Formula & Symmetry & Case & Method & Result \\
\hline
AgRh & P4/mmm & - & DFT (PBEsol) & volume 15 Å³/atom \\
Sn$_4$S$_4$SeTe$_3$ & Cm & neutral vacant Te site (site 2 of 3), calculated in a cell of 24 atoms & DFT (PBEsol) & mean outward shift of the defect site's first shell of neighbours 0.088 Å; largest shift of a host atom 0.418 Å \\